formula	space group	method	remark	formation energy [eV/atom]
Ag4Cu3Al	R3m, No. 160	LDA	doubtful: it includes the strain energy of another functional's geometry	0.08
HfZr2Ga2	P4/mbm, No. 127	r²SCAN-L	-	-0.55
ZrSOI2	P-1, No. 2	SevenNet-l3i5+D3(BJ) (machine-learned potential)	-	-1.36
ordered Al0.625Ga0.375P0.25Sb0.75	Pm, No. 6	LDA	doubtful: it includes the strain energy of another functional's geometry	-0.17
Nb3Mo3Pt2	R32	r²SCAN	-	-0.31
Ca2HfIr3	P63/mmc	rMS-RPBEl	doubtful: it includes the strain energy of another functional's geometry	-0.49
ordered Zr2.5Ti0.5Sn	Pm, No. 6	PBEsol	-	-0.38
HfTiAsP	P-3m1	PET-MAD-S 1.6 (machine-learned potential)	-	-1.29
ordered Hf0.5Ti0.5Ni4	P4/m, No. 83	r²SCAN+rVV10	-	-0.26
Zr4VCN4	I4mm, No. 107	HSE06	doubtful: it includes the strain energy of another functional's geometry	-1.57
Cu3AgGe2S6	P1	PET-OMAD-S (machine-learned potential)	-	-0.33
Hf2TiPtS8	P2/m	vdW-DF-cx	doubtful: it includes the strain energy of another functional's geometry	-1.29
Ag2SnSe3	Imm2, No. 44	PBEsol	-	-0.19
Ta5Sn	Cmmm	MS-B86bl	doubtful: it includes the strain energy of another functional's geometry	-0.04
SnTaVS6	Cm, No. 8	MS-B86bl	doubtful: it includes the strain energy of another functional's geometry	-0.66
LaNi2GeN	Cmcm, No. 63	PET-OMat-S (machine-learned potential)	-	-0.72
Sr2PbC3O9	C2	r²SCAN	-	-2.12
ordered In0.1Ga0.5Al0.4P0.6Sb0.4	Cm, No. 8	r²SCAN	-	-0.36
SrCuBiSe3	P2_1/m, No. 11	r²SCAN	-	-0.99
TiTaZnC	R3m, No. 160	PBEsol	-	-0.51
WTi2IrO8	Cmm2, No. 35	PBEsol	-	-2.30
Sc2IrNi3	R-3m	LDA	-	-0.67
MgLaSn	I4/mmm, No. 139	PBEsol	-	-0.64
TaMoRuCo4Rh	Amm2, No. 38	MACE-MPA-0 (machine-learned potential)	-	-0.16